DFT results

1. detachment of the C(CH2CH2)CHCHCHCH ring from Ir(cyclo[C(CH2CH2)CHCHCHCH])* on Ir(100), with both the ring and Ir remaining adsorbed: harmonic transition-state theory on r²SCAN+rVV10//rev-vdW-DF2 (remark: the same calculation in rev-vdW-DF2 missed its lab check on barriers; the surface itself rearranges; the barrier may be far too high, as the path may not begin at the reactant's lowest pose; only an estimate, as no saddle converged) log10 of the backward rate constant in s⁻¹ (300 °C, per site at unit coverages) 6.4
2. adsorbed HCl on RhAl(110) (mixed Al/Rh termination, Cl precoverage 6.9 nm⁻²), 1.01 nm² surface supercell: rev-vdW-DF2 (remark: an adsorbed state may be short-lived) shortest bond from adsorbate Cl to surface Al 2.49 Å, Cl-H bond length within the adsorbate 1.43 Å
3. Al_S in free-standing monolayer 1T-HfS2: r²SCAN+rVV10 (remark: depends on the cell's size; not checked against measurements) formation energy when neutral (from fcc Al and α-S) 4.99 eV
4. P on Si's site with added H near the interface of nitrided SiO2 on the polar faces of 4H-SiC, depth 0.7 Å into 4H-SiC measured from interface 1, the (0001) Si face of 4H-SiC facing nitrided SiO2: r²SCAN (remark: one site in one model; one charge is only metastable; its depth differs with its charge; the same calculation in HSE06 missed its lab check) transition level above valence band of 4H-SiC (+1/0) -0.32 eV
5. gaseous fluorodimethylaluminium (AlMe2F), Al atom (bonded to F and 2 C), one molecule in free space: all-electron r²SCAN ΔSCF on r²SCAN+rVV10 geometries (remark: its lab check passed, but lacked some of these elements) core-level Al 2p3/2 binding-energy shift (relative to Al bonded to 3 Cl in gaseous AlCl3) -2.14 eV
6. adlayer of Cp on Si/Ti-terminated Ti5Si3(0001), 1.44 nm² surface supercell: RPBE//rev-vdW-DF2 (remark: not checked against measurements) mean formation energy per adsorbate (2.1 per nm², against CH4(g) and H2(g)) 5.68 eV, mean formation energy per adsorbate (3.5 per nm², against CH4(g) and H2(g)) 6.54 eV, mean formation energy per adsorbate (4.2 per nm², against CH4(g) and H2(g)) 6.80 eV
7. amorphous InZnO_x (In/Zn = 1/5), O atom (bonded to 3 In and 1 Zn; to 2 In and 2 Zn without the defect; 3.80 Å from the defect) at interstitial H (charge -1; as a hydroxyl; nearest metals Zn at 2.3 Å, Zn at 2.3 Å, Zn at 2.6 Å, In at 2.6 Å and In at 2.6 Å): LAK on r²SCAN geometries (remark: such values missed their lab check; a learned potential made the glass; metals trap two of the electrons, and in HSE06 such forms are almost never as stable as charge +1) quadrupole coupling C_Q of ¹⁷O 1.71 MHz
8. aqueous species VOF(OH)3²⁻, distorted square pyramidal, doublet: ωB97M-V/SMD//B3LYP-D4 with no outer waters HOMO energy -8.442 eV, LUMO energy (may be a diffuse state) 0.971 eV, continuum solvation energy -930.1 kJ/mol, dipole moment (about the center of mass) 2.43 D
9. a single Mg adatom on bare NiAl(110): transition-state theory on rev-vdW-DF2 with r²SCAN+rVV10's prefactor (remark: the same calculation in r2SCAN+rVV10 missed its lab check on barriers) rate per path of hopping in the easiest direction (25 °C) 7e+08 s⁻¹, rate per path of hopping in the easiest direction (100 °C) 4.9e+09 s⁻¹, rate per path of hopping in the easiest direction (250 °C) 4.5e+10 s⁻¹, rate per path of hopping in the easiest direction (400 °C) 1.5e+11 s⁻¹
10. wurtzite aluminum nitride, pair made of S replacing N and C replacing N, charge +1, spin 1/2, about Cs symmetry, nucleus: Al with 3 N at 1.88 to 1.90 Å and 1 C at 1.94 Å, 1.94 Å from the atom with the most spin, mean of 2 alike: HSE06 (remark: the isotropic part lacks core polarization) isotropic ²⁷Al hyperfine coupling a -27.0 MHz, axial ²⁷Al hyperfine coupling b (A∥ = a + 2b) 0.44 MHz
11. hafnon (hafnium silicate), pair made of N replacing O and Al replacing Si, charge +3, spin 1/2, about C1 symmetry, nucleus: Hf with 8 O at 2.07 to 2.64 Å, 3.44 Å from the atom with the most spin: PBEsol on HSE06 geometries (remark: the isotropic part lacks core polarization) isotropic ¹⁷⁷Hf hyperfine coupling a 8.65 MHz, axial ¹⁷⁷Hf hyperfine coupling b (A∥ = a + 2b) 1.76 MHz
12. an O vacancy near the interface of HfO2/SiO2 on Si(001), 0.9 Å into the amorphous HfO2 from interface 3, the second interface of SiO2 with HfO2, at a site bonded to 2 Hf + 1 Si: HISS (remark: one site in one model; one charge is only metastable; the same calculation in HSE06 missed its lab check) transition level above valence band of Si (+1/0) -0.04 eV
13. low-density a-InGaZnO4 (ρ = 5.24 g/cm³), In atom (neighbours O at 2.10, 2.21, 2.27, 2.27, 2.27 and 2.43 Å; H at 2.31 Å; nearest metal Zn at 3.01 Å; 2.31 Å from the defect) at an O vacancy with one H 4.1 Å away (charge 0; as H on metal; the missing O was bonded to 2 In and 1 Zn; the metals nearest to the vacant site are In at 1.8 Å, In at 1.9 Å, Zn at 2.2 Å, Zn at 2.5 Å and In at 3.5 Å): HSE06 on r²SCAN geometries (remark: a learned potential made the glass; this form is never the stable one in HSE06) net s spin on the atom (in its PAW sphere) 0.006 electrons, net p spin on the atom (in its PAW sphere) 0.003 electrons, net d spin on the atom (in its PAW sphere) 0.001 electrons
14. tantalum (Im-3m, no. 229), randomly distributed In_Ta substitutional defects, c = 12.0/100 per lattice site: r²SCAN on PBEsol geometries rough share of the projected density of states at the Fermi level (on Ta) 97 %, rough share of the projected density of states at the Fermi level (on In) 3 %
15. amorphous InGaO_x (In/Ga = 1/5), In atom (bonded to 5 O; 2.62 Å from the defect) at an O vacancy (charge +2; the missing O was bonded to 1 In and 2 Ga; nearest metals Ga at 2.4 Å, Ga at 2.6 Å, In at 2.6 Å, In at 3.0 Å and Ga at 3.1 Å): LAK on r²SCAN geometries (remark: such values missed their lab check, which had only other elements; a learned potential made the glass; includes a lasting rearrangement of the glass) quadrupole coupling C_Q of ¹¹⁵In 414 MHz
16. bare Mo(110) surface, ordered monolayer of the phosphonic acid C6H2F5O3P (R-PO(OH)2 → RPO3H* + ½ H2, R = pentafluorophenyl), 2.86 molecules per square nanometre, with 1 in the computational cell: rev-vdW-DF2 (remark: this kind of calculation missed its lab check; such changes were mostly too negative) change in work function on coating -0.77 eV